Crystal	Space group	Case	Method	Shortest O-Au distance [Å]	Distance of O from the nearest ideal Au site [Å]
Au	Fm3̄m, no. 225	O interstitial, ground-state configuration, O adjacent to 4 Au	r2SCAN	2.14	1.78